DFT results

crystal; space group; system; method; remark; result
Al(CH3)Br(ads) → Al(CH3)(ads) + Br(ads) on Al-terminated Al3Ti(110); -; -; rev-vdW-DF2; "this method missed its lab check; the top lies below the separated reactants or products"; forward barrier Ea,fwd, referenced to the adsorbed reactant 0.14 eV
monoclinic HfI4 (hafnium iodide); C2/c, #15; -; optB88-vdW//rev-vdW-DF2; "not checked against measurements; has imaginary modes"; formation energy per atom (from solid Hf and I₂ gas) -1.29 eV/atom
gaseous ReO2(OH)⁺; -; doublet, cation of: hydroxodioxorhenium; ωB97X-D3(BJ); -; "distance from the Re centre to the nearest ligand O atom 1.657 Å; longest centre–ligand distance r_max(Re–O) 1.796 Å; θ_min(O–Re–O) 110 degrees; maximum O–Re–O valence angle 120 degrees"
bare W(110); -; "reaction HfCp2Cl2 → Hf(C5H5)2Cl* + Cl* (HfCp2Cl2 = dichlorobis(cyclopentadienyl)hafnium) at a full inhibitor layer of (dimethylamino)trimethylsilane (bound by SiMe3(NMe2) → SiC5H14N* + ½ H2; 2.0 per nm²), 1.48 nm² cell"; r2SCAN+rVV10; "not checked against measurements; its electronic state is in doubt; the inhibitors move aside, over an unknown barrier"; "ΔETS (vs. separated reactants) 0.63 eV; activation energy from the adsorbed state 1.20 eV"
hydroxylated monoclinic ZrO2(-111), with 2.3 terminal OH, 2.3 bridging OH and 2.3 H2O per nm²; -; reaction O-H* + SiMe3(NMe2) → O-SiMe3* + HNMe2 (first ligand exchange), 1.33 nm² cell; r2SCAN+rVV10; not checked against measurements; "ΔE_ads of the pre-reaction complex (negative when bound) -0.82 eV; ΔE_rxn (separated reactants → separated products) -0.71 eV; reaction energy from separated reactants to separated products at the most favorable site found -0.92 eV; ΔE_rxn from separated reactants to products still adsorbed on the surface -1.36 eV; gaseous product desorption energy 0.65 eV"
silanol-terminated SiO2(101) in the α-cristobalite structure, αOH = 4.9 OH/nm² (single silanols only); -; "reaction O-Zr(NMe2)3* + NH3 → O-Zr(NH2)(NMe2)2* + HNMe2 (co-reactant's ligand exchange; following O-H* + Zr(NMe2)4 → O-Zr(NMe2)3* + HNMe2; the grafted Zr is bonded to one O and one OH of the surface), 1.63 nm² cell"; r2SCAN+rVV10; "not checked against measurements; other bonds change too"; "ΔE_rxn from the separated reactants to the separated products -1.02 eV; reaction energy to the adsorbed product state, referenced to the separated reactants, before desorption -1.91 eV; product desorption energy 0.89 eV"
non-polar orthorhombic (Pbcn) HfO2 with uncompensated vacancies on 3.12% of the O sites; -; stress-free, Hf32O62 cell; HSE06 on r2SCAN+rVV10 geometries; not checked against measurements; energy difference from the polar Pca2_1 phase, E − E(Pca2_1) 26.4 meV per formula unit
decomposition of adsorbed NH2NH to adsorbed NH2 and adsorbed NH on the Mo(321) surface; -; -; harmonic transition-state theory on RPBE//rev-vdW-DF2; -; "log10 of the rate constant of the forward reaction in s⁻¹ at 200 °C 9.3; log10 of the rate constant of the forward reaction in s⁻¹ at 300 °C 10.1; log10 of the rate constant of the forward reaction in s⁻¹ at 400 °C 10.6; log₁₀(k_−1/s⁻¹), reverse step, per site with θ = 1 for each reacting adsorbate, T = 300 °C -15.3"
the aqueous cleavage of the Zr-N bond of Zr(OH)3-NH2 (a cluster model of the oxidised surface of a nitride of Zr) by H3PO4; -; 3 further explicit waters, etchant at 1 mol/L, a path on which the metal first binds the new group; PBE0-D3(BJ)/SMD//B3LYP-D4; "this method missed its lab check; includes the metal's uptake of water; the metal may hold too few waters"; "Gibbs free energy of the reactant complex relative to the separated reactants at 25 °C -111.4 kJ/mol; relative Gibbs energy of TS1 (Zr-O formation, 25 °C, separated reactants taken as zero) -73.8 kJ/mol; relative Gibbs energy of intermediate 1 (bond intact, new group other than H2O on the metal center, 25 °C, separated reactants = 0) -146.4 kJ/mol; Gibbs free energy of TS2 (Zr–O bond formation) relative to the separated reactants at 25 °C -105.0 kJ/mol; relative free energy of the bond-intact second intermediate bearing a new non-aqua ligand on the metal (25 °C, sum of isolated reactants set to zero) -144.3 kJ/mol; Gibbs energy of the third activated complex (breaking of the Zr-N bond and transfer of H) minus that of the separated reactants at 25 °C -102.3 kJ/mol"
Ru; P63/mmc; cleavage on the (11-20) plane, cut between atomic planes 1.35 Å apart; RPBE on rescaled r2SCAN geometries; "not checked against measurements; may be of another magnetic state"; "work of cleavage into two relaxed (1×1) surfaces 6.25 J m-2; rigid W_sep (both faces together, unrelaxed) 6.40 J m-2; maximum traction under rigid separation (estimated at the r2SCAN peak-traction opening) 39.7 GPa"
monoclinic P21/c ZrO2 with 6.25% cation-site Sr doping and 3.12% of O sites vacant for charge compensation; -; stress-free, one quasi-random Zr30Sr2O62 cell; HSE06 hybrid DFT; not checked against measurements; theoretical bandgap energy (counting any defect levels) 4.99 eV
gas-phase reaction PH2(NMe2) → PH3 + MeN=CH2; -; -; PBE0-D3(BJ); -; "absolute value of the TS imaginary frequency 1105 1/cm; length of the C-H bond being cleaved at the first-order saddle point 1.289 Å; length of the P-N bond being cleaved at the first-order saddle point 2.433 Å; r‡(P···H), forming 1.772 Å"
amorphous InGaZnO4; -; "O atom (neighbours Zn at 1.94 Å (which has 4 O), In at 2.07 Å (6 O), In at 2.18 Å (6 O), In at 2.34 Å (6 O); 3.59 Å from the defect) at an O vacancy (charge +2; the missing O was bonded to 2 Ga and 1 Zn; nearest metals Zn at 1.9 Å, Ga at 2.1 Å, Ga at 2.7 Å, In at 3.6 Å and Ga at 3.8 Å)"; LAK on r2SCAN geometries; "such values missed their lab check; a learned potential made the glass; includes a lasting rearrangement of the glass"; "C_Q(¹⁷O) -2.22 MHz; η (EFG) 0.27"
O vacancy in amorphous In–Ga–Zn–O with a cation ratio In:Ga:Zn of 3:2:1; -; mean over O sites bonded to 2 In + 2 Zn; r2SCAN meta-GGA; "a learned potential made the glass; not checked against measurements"; energy relative to the mean O site, charge state +2 0.18 eV
wurtzite AlN with Lu on 4.17% of the cation sites; -; stress-free, one quasi-random Al46Lu2N48 cell, uniform polarization reversal through the layered hexagonal structure; DFT-LDA; "the same calculation in r2SCAN+rVV10 missed its lab check; real films switch at far lower fields"; "homogeneous-switching coercive field from the path's steepest slope, forward 26.3 MV/cm; intrinsic coercive field from the maximum slope of the switching path, backward 26.3 MV/cm"
loss of one H atom from adsorbed CH2CHCH to the Co/Si-terminated CoSi2(110) surface, leaving CHCHCH* and H*; -; -; r2SCAN+rVV10//rev-vdW-DF2; the same calculation in rev-vdW-DF2 missed its lab check; forward barrier Ea,fwd, referenced to the adsorbed reactant 0.87 eV